Computed values

GaNbO4 in #216 was studied in MS2 (remark: doubtful: it includes the strain energy of another functional's geometry), where its E_f equals -2.2 eV per atom. Within evGW0@r2SCAN, ZrTiHf2O8 in #71 is found to have a theoretical direct band gap of 4.978 eV. Within r²SCAN, MgSnZn2Te4 in I-4 is found to have an E_f of -0.5 eV per atom. Within r²SCAN, La2NiZn in Amm2 (at 4.5 GPa) (remark: without LO-TO splitting) is found to have a top zone-centre optical mode of 191 1/cm.